TiRh2Cu in P4/mmm / PET-OMat-S (machine-learned potential) / heat of formation: -0.54 eV/atom
CoCu5 in Cmmm / PBEsol / heat of formation: 0.12 eV/atom